Calculated properties

amorphous InGaZnO4 (cooled at 3 K/ps), Ga atom (bonded to 4 O; 3.55 Å from the defect) at an O vacancy holding one H (charge -1; as H on metal; the missing O was bonded to 3 In; nearest metals In at 1.6 Å, In at 2.1 Å, In at 2.2 Å, Ga at 2.9 Å and Ga at 3.5 Å)
functional: HSE06 on r2SCAN geometries
remark: such values missed their lab check; a learned potential made the glass; metals trap two of the electrons, and in HSE06 such forms are almost never as stable as charge +1; the sign means little, as η is near 1
⁷¹Ga NMR quadrupolar coupling parameter C_Q: 22.9 MHz